Compound & Symmetry & Case & Theory & Remark & Heat of formation [eV/atom] \\
\hline
BiSe$_{2}$ & P6$_{3}$/mmc, no. 194 & - & SCAN & doubtful: it includes the strain energy of another functional's geometry & 0.06 \\
SrAl$_{2}$Si$_{2}$ & P$\bar{3}$m1, no. 164 & - & DFT-PBEsol & - & -0.31 \\
BaSrRu2O6 & Pmma & Pmma order with 33% unlike pairs & DFT-PBE & doubtful: it includes the strain energy of another functional's geometry & -1.75 \\
Ce$_{4}$AuAgCu$_{2}$ & Pmmm, no. 47 & - & PET-OMat-S (machine-learned potential) & - & -0.20 \\
ZrNbO4 & P-4m2 & - & MS2 & doubtful: it includes the strain energy of another functional's geometry & -2.95 \\
Sn$_{4}$S$_{2}$SeTe & C2/m, no. 12 & - & DFT-r2SCAN & - & -0.35 \\
SnH & P42/mmc & - & revTPSS & doubtful: it includes the strain energy of another functional's geometry & 0.41 \\
WTiMo2Te8 & Cm & - & rev-vdW-DF2 & - & -0.27 \\
Li$_{2}$PtPdZn$_{4}$ & R$\bar{3}$m, no. 166 & - & DFT-PBEsol & - & -0.54 \\
AlInN$_{2}$ & R$\bar{3}$m, no. 166 & - & PET-OMAD-S (machine-learned potential) & - & -0.49 \\
GeSi$_{7}$C$_{8}$ & P3m1, no. 156 & - & DFT-r2SCAN & - & -0.26 \\
MgZnRh4O8 & F-43m & - & DFT-PBEsol & doubtful: it includes the strain energy of another functional's geometry & -1.14 \\
Hg$_{4}$TeSe$_{3}$ & P$\bar{4}$3m, no. 215 & - & DFT-PBEsol & - & -0.18 \\
WHfSe4 & Pmn21 & - & PET-OMat-S (machine-learned potential) & doubtful: it includes the strain energy of another functional's geometry & -0.74 \\
CuYCl4 & P2/m & - & PET-OMAD-S+D3(BJ) (machine-learned potential) & - & -1.67 \\
MnP-type PdGe & Pnma, no. 62 & - & DFT-PBE & - & -0.46 \\